ordered Mg₀.₈Cd₀.₂Se (space group R3m, rhombohedral) was studied in AM05, where its harmonic mean of the directional hole effective masses equals 0.487 mₑ.